Compound	Space group	System	Theory	Result
rhombohedral InGa₂AlO₆ (indium gallium aluminum oxide)	R3̄, #148	+1.5% (0001) biaxial strain	r2SCAN	calculated band gap 3.04 eV
tetragonal MgHgSe₂ (magnesium mercury selenide)	I4̄2d, #122	-2% strain applied along the [001] axis	HSE06	lattice constant a 6.095 Å; lattice constant c 11.95 Å; density 5.729 g/cm³; mean distance to the nearest neighbour 2.599 Å; shortest distance from Se to its first shell of neighbours 2.575 Å; longest distance from Se to its first shell of neighbours 2.671 Å